nickel platinum oxide (NiPtO3) (space group #148), (11-20) surface, 5.1 Å slab by HISS (remark: not the ground state) → electron affinity 6.15 eV
SrPdAgGe2 (space group I-4m2), Sb substituting for Ge, 1 in 10 by r2SCAN → density of states within about 0.4 eV of the Fermi level 0.404 states/eV per atom
intermetallic Hf4CuZn3 (space group #123), neutral V_{Zn} (site 2 of 2), 32-atom supercell by r2SCAN → mean outward shift of the defect site's first shell of neighbours -0.076 Å, largest shift of a host atom 0.125 Å
In3AlGa2P6 (space group Cm) by r²SCAN+rVV10 → energy of formation -0.45 eV/atom